Compound, System, Theory, Remark, Stable charge with the Fermi level at the VBM of monolayer MoS2 [e], Stable charge with the Fermi level at the CBM of monolayer MoS2 [e]
V_S + 2H defect close to the a-HfO2/1L-MoS2 interface, 1.5 Å from interface 1 in monolayer MoS2, HSE06+D3(BJ), one site in one model; shallow levels aren't counted; the passivant doesn't stay bonded at the defect; its depth differs with its charge; a broken-symmetry spin state, 3, 0.00